## orthorhombic (Pca2_1) HfO2(111) ferroelectric capacitor with Ru(0001) electrodes at zero bias, 6 cation planes thick, hcp Ru strained to fit the film, abrupt single-domain model, polarization counted from cubic fluorite, polarized from bottom to top, with one O vacancy just above cation plane 4 from the bottom (by its place in the cubic fluorite), on a site that is threefold in the bulk, one per 45 Å², neutral cell
PBEsol on r2SCAN+rVV10 geometries results
remark: not checked against measurements; the defect may be spread over several sites; includes a change in the film far from the defect
vacancy formation energy E_f (O2 reference at 0 K, no correction): 6.10 eV

## H-terminated Si(110) (one H per surface Si atom), etch step (*Si)(*SiH)2Si(NH2) + H2O(g) → (*Si)(*SiH)Si(NH2)(OH) + *SiH2 (H2O breaking the Si-Si chain bond), 1.25 nm² cell
HSE06-D3(BJ)//r2SCAN+rVV10 with a ωB97M-V cluster correction results
remark: r2SCAN+rVV10 missed its lab check on barriers
activation barrier relative to the adsorbed reactants: 2.40 eV
saddle-point energy relative to the separated-reactant asymptote: 2.13 eV
Ea (reverse): 1.91 eV

## α-cristobalite SiO2(101) with 4.9 single silanols per nm², band of the symmetric C-H stretch of CH3 bonded to Si (3 modes per cell) at the reacting site before the step O-SiMe3* + MoO2Cl2 → O-MoO2Cl* + SiMe3Cl (earlier: SiMe3(NMe2) binds at O-H and loses NMe2 as HNMe2), 1.6 nm² cell
DFT (PBEsol) results
remark: such values missed their lab check in r2SCAN+rVV10
intensity-weighted band centre (harmonic): 2945 cm-1

## calcium fluoride [Fm-3m, No. 225], bismuth replacing calcium
r2SCAN with HSE06 band edges results
remark: spin-orbit coupling matters here, and is left out; the host's gap may be too narrow
(+/-) thermodynamic transition level above the valence band edge: 7.11 eV
(+/-) thermodynamic transition level below the conduction band edge: 2.34 eV
(-/2-) thermodynamic transition level above the valence band edge: 7.64 eV
(-/2-) thermodynamic transition level below the conduction band edge: 1.81 eV

## amorphous oxide of In and Zn in the atomic ratio 1:3, O atom (bonded to 4 Zn; 2.81 Å from the defect) at an O vacancy with one H 3.2 Å away (charge -1; as H on metal; the missing O was bonded to 4 Zn; the metals nearest to the vacant site are Zn at 1.5 Å, Zn at 1.6 Å, Zn at 2.0 Å, Zn at 2.7 Å and Zn at 3.2 Å)
HSE06 on r2SCAN geometries results
remark: such values missed their lab check; a learned potential made the glass; it may ionize in a larger cell; metals trap two of the electrons, and in HSE06 such forms are almost never as stable as charge +1
oxygen-17 quadrupolar coupling C_Q: -1.00 MHz

## amorphous Ga-Zn oxide (Ga:Zn = 5:1), O atom (bonded to 3 Ga; 3.04 Å from the defect) at an O vacancy (charge 0; the missing O was bonded to 2 Ga and 1 Zn; nearest metals Ga at 1.6 Å, Ga at 1.6 Å, Zn at 2.3 Å, Ga at 2.9 Å and Ga at 3.2 Å)
DFT (r2SCAN) results
remark: such values missed their lab check; a learned potential made the glass
oxygen-17 quadrupolar coupling C_Q: 5.95 MHz
quadrupolar asymmetry parameter ηQ: 0.50

## monoclinic zirconia, titanium replacing zirconium, charge -1, spin 1/2, about C1 symmetry, nucleus: Ti with 7 O at 2.03 to 2.34 Å, part of the defect and with the most spin
DD-PBE0 on HSE06 geometries results
remark: transition-metal guests' couplings missed their lab check; much of the isotropic part may be the PAW potential's error; the orbital term is left out, and may be large
isotropic HFCC of titanium-47: 41.9 MHz

## OsAl [Pm-3m, No. 221], scandium diffusion via vacancies, starting from Sc on Os's site and a vacancy of Os, whose lowest pair has Sc moved to Al's site
RPBE on r2SCAN geometries results
remark: the same calculation in r2SCAN missed its lab check; an upper bound
extrinsic diffusion activation energy (fixed vacancy concentration): 2.53 eV

## (0001)-oriented wurtzite Zn0.67Mg0.33O between short-circuited aluminum-terminated CoAl(001) electrodes, 8 cation planes thick, ordered alloy with zigzag chains of the rarer cation, CsCl-type CoAl strained to fit the film, single domain, at the interface that the polarization points away from
r2SCAN+rVV10 results
remark: not checked against measurements; an interface reacted
film–electrode spacing, measured from the outermost cations to the first electrode plane: 2.41 angstrom
buckling of the first electrode layer: 0.03 angstrom
Bader charge summed over the near half of the electrode, per interface area: 6.80 e/nm²
mean O Bader charge (outermost O sites of the film): -1.54 e
height of the film's outermost O atom relative to its last cation plane: 0.63 angstrom

## polar orthorhombic (Pca21) Hf0.5Zr0.5O2 with C on 1.56% of the anion sites and compensating vacancies on 1.56% of the O sites, stress-free, one quasi-random Hf16Zr16CO62 cell
r2SCAN+rVV10 results
one third of the trace of the static dielectric tensor at fixed strain: 24.6
long-axis (a) static dielectric constant, strain-clamped: 20.1
b-axis static k value at fixed strain: 26.7
static dielectric constant parallel to the polarization axis c at constant strain: 27.1

## antipolar Pbca-Hf0.5Zr0.5O2 with 6.25% of the host cations replaced by lutetium and 1.56% of the oxygen sites left vacant to compensate, clamped to the polar phase's (001) plane at -2% biaxial strain, in its own lowest orientation, one quasi-random Hf15Zr15Lu2O63 cell
DFT (LDA) results
remark: not checked against measurements
relative energy (polar Pca2_1 film = 0): -44.3 meV per formula unit

## molybdenum [Im-3m, No. 229], ordered substitutional alloy with W occupying 1/16 of the Mo sites, neutral Mo15W cell of symmetry Pm-3m, in tension along [100], other stresses relaxed
DFT (PBEsol) results
true tensile stress at 1% strain: 4.19 GPa
true tensile stress at 2.5% strain: 9.85 GPa
true tensile stress at 5% strain: 17.8 GPa
true tensile stress at 7.5% strain: 24.2 GPa
true tensile stress at 10% strain: 28.5 GPa
true tensile stress at 11.2% strain: 29.7 GPa

## wurtzite GaN [P63mc], Be on Ga's site next to a vacancy of Ga, charge -2, spin 1, about C1 symmetry, nucleus: Ga with 4 N at 1.92 to 1.99 Å, 3.74 Å from the atom with the most spin
r2SCAN on HSE06 geometries results
remark: the isotropic part lacks core polarization; in a test radical the isotropic part was over 25% off the all-electron value
A_iso(⁶⁹Ga): -49.0 MHz
axial hyperfine coupling constant b of ⁶⁹Ga (with A∥ = a + 2b): 0.47 MHz

## alpha-alumina, silicon replacing aluminum, net spin 1 μB at charge 0 and 0 μB at charge -1, in a metastable form at charge -1
HISS results
remark: one charge is never the lowest (negative U); such values missed their lab check
emission FWHM at 0 K for hole capture in charge state -1: 0.89 eV

## Al on the Ru site at the coincidence interface between RuAl(110) and O-terminated α-quartz SiO2(0001), substituting on the most compressed Ru site, one antisite atom per 1.26 nm², matched at 10:6 surface cells, rotated by 0°, SiO2 strained by 1.1% and -1%
DFT (r2SCAN) results
remark: not checked against measurements; an idealized interface, with no sites tried inside the SiO2; the partner has distorted; the host has moments that may be an artifact; the interface was relaxed in a higher electronic state
ΔE_seg from a substitutional site in bulk RuAl (negative = attractive): -0.32 eV

## H3O⁺-promoted acid hydrolysis of the Si–N bond at the Si(NH2)2-NH unit of the silicon nitride model ring Si(NH2)2NH(SiH2NH)3 in water, 3 further explicit waters, etchant at 1 mol/L, a second alternative to the lowest path found, associative path
LC-ωPBE-D3(BJ)/SMD//B3LYP-D4 results
remark: this method missed its lab check; ωB97M-V's Si-N barriers are far below those from measured etch rates
ΔG‡(25 °C, largest rise from reactants or any earlier minimum): 65.7 kJ/mol

## gas-phase oxidative addition Pt(acac)2 + CH3OH → PtH(CH3O)(acac)2, acac: acetylacetonate
r2SCAN-D4//ωB97X-D3(BJ) results
remark: the same calculation in ωB97M-V missed its lab check on activation energies
ΔH‡(298 K) relative to separated reactants on the singlet surface: 161.1 kJ/mol

## transition state of the gas-phase protolysis Ir(hfac)(CO)2 + HCl → IrCl(CO)2 + Hhfac, singlet path; Hhfac: hexafluoroacetylacetone (enol), hfac: hexafluoroacetylacetonate
ωB97X-D3(BJ) results
imaginary-mode wavenumber (magnitude): 104 cm-1
net charge of the first reactant fragment from Hirshfeld population analysis: -0.19 e

## HCHO adsorbed on the Ru(0001) surface with 2.5 preadsorbed acetylacetonate ligands per nm², 1.59 nm² cell, acac: acetylacetonate
optB88-vdW//rev-vdW-DF2 results
remark: the same calculation in rev-vdW-DF2 missed its lab check on clean surfaces
Ead (negative = bound): -1.27 eV

## amorphous In-Ga-Zn-O (In:Ga:Zn = 1:4:1), H atom (of a hydroxyl; nearest O at 0.969 and 2.36 Å; its O has Ga at 2.02 Å (which has 5 O), In at 2.17 Å (6 O), Zn at 2.23 Å (4 O)) at interstitial H (charge -1; as a hydroxyl; nearest metals Ga at 2.5 Å, Zn at 2.7 Å, In at 2.7 Å, Ga at 3.0 Å and In at 3.0 Å)
LAK on r2SCAN geometries results
remark: such values missed their lab check, which had only other elements; a learned potential made the glass; it may ionize in a larger cell; metals trap two of the electrons, and in HSE06 such forms are almost never as stable as charge +1; includes a lasting rearrangement of the glass
quadrupolar coupling C_Q(²H): 0.290 MHz
quadrupolar asymmetry parameter ηQ: 0.01

## BHCl2(a) → BHCl(a) + Cl(a) on the Rh(100) facet
optB88-vdW//rev-vdW-DF2 results
remark: not checked against measurements
energy change of the surface reaction, each species adsorbed on its own: -0.57 eV

## third transition state in the aqueous cleavage of the Si-O bond of Si(OH)F2-OH by water (helped by H3PO4), 3 further explicit waters, etchant at 1 mol/L, associative path; at this point: H transfer
ωB97M-V/SMD//B3LYP-D4 results
Wiberg bond index of the Si–O bond to the leaving group: 0.60
central Si atomic charge (IAO): 1.97 e
IAO charge on the leaving O: -0.79 e

## reaction 2 Mo(N(CH3)2)4(g) + 8/3 (CH3)3CNH2(g) → Mo2N(s) + 8/3 CH3C(CH2)CH3(g) + 8 HN(CH3)2(g) + 5/6 N2(g)
optB88-vdW//rev-vdW-DF2 results
remark: this method missed its lab check, putting depositions too far uphill
reaction energy without zero-point or thermal corrections: 0.08 eV
Gibbs free energy of reaction at 200 °C and 1 bar partial pressure of each gas: -5.39 eV
Gibbs free energy of reaction at 300 °C and 1 bar partial pressure of each gas: -6.46 eV
Gibbs free energy of reaction at 400 °C and 1 bar partial pressure of each gas: -7.51 eV

## aqueous cleavage of the Si-Sb bond of Si(OH)3-SbH2 (a cluster model of antimony-doped silicon) by F⁻, 3 further explicit waters, etchant at 1 mol/L, associative path
ωB97M-V/C-PCM//B3LYP-D4 results
remark: this method missed its lab check
Gibbs free energy of the reactant complex relative to the separated reactants at 25 °C: 7.2 kJ/mol
Gibbs free energy change at 25 °C from the separated reactants to transition state 1 (Si-F bond-forming step): 32.8 kJ/mol
ΔG(INT1, adduct) at 25 °C relative to separated reactants: 3.6 kJ/mol
G_rel of intermediate 2 after bond scission and attachment of a new group to the center (25 °C, reference: separated reactants): -42.7 kJ/mol
Gibbs free energy of TS3 (H transfer) relative to the separated reactants at 25 °C: -5.8 kJ/mol
ΔG of the product complex vs. separated reactants (25 °C): -53.7 kJ/mol